First-principles data

formula; symmetry; system; theory; remark; result
Sr2SnSb2; P4/mbm; (100) surface, 16.4 Å film; hybrid DFT (HSE06); doubtful; E_vac − E_F 3.11 eV
TiTaO4; P2/c; (010) surface, 5.6 Å film; r²SCAN+D3(BJ)-ATM; -; maximum local spin moment 0.699 μB